Calculated properties

ωB97X-D3(BJ) predicts that gaseous NbCl4(NEtMe)⁻ (doublet, anion of: tetrachloro(ethylmethylamido)niobium) has a Nb Hirshfeld charge of 0.61 e, a lowest Cl Hirshfeld atomic charge of -0.36 e, a most positive chlorine Hirshfeld atomic charge of -0.33 e, a Hirshfeld fragment charge q(NEtMe) of -0.24 e, an unpaired spin population on niobium from Hirshfeld analysis of 0.82 and a minimum Cl atomic spin population (Hirshfeld) of 0.01.
ωB97X-D3(BJ) predicts that gaseous NbCl5(SMe2)⁻ (doublet, anion of: pentachloro(dimethyl sulfide)niobium) has a Nb Hirshfeld charge of 0.52 e, a lowest Cl Hirshfeld atomic charge of -0.35 e, a most positive chlorine Hirshfeld atomic charge of -0.28 e, a net Hirshfeld charge on the coordinated SMe₂ of 0.07 e, an unpaired spin population on niobium from Hirshfeld analysis of 0.79 and a minimum Cl atomic spin population (Hirshfeld) of 0.00.
ωB97X-D3(BJ) gives gaseous NbF5(NCMe) (name: (acetonitrile)pentafluoroniobium) a Nb Hirshfeld charge of 1.04 e, a lowest F Hirshfeld atomic charge of -0.27 e, a most positive fluorine Hirshfeld atomic charge of -0.22 e and a net Hirshfeld charge on the acetonitrile (MeCN) ligand of 0.25 e.
ωB97X-D3(BJ) predicts that gaseous NbF5(OMe2) (name: (dimethyl ether)pentafluoroniobium) has a Nb Hirshfeld charge of 1.03 e, a lowest F Hirshfeld atomic charge of -0.26 e, a most positive fluorine Hirshfeld atomic charge of -0.22 e and a Hirshfeld group charge of the Me2O ligand of 0.24 e.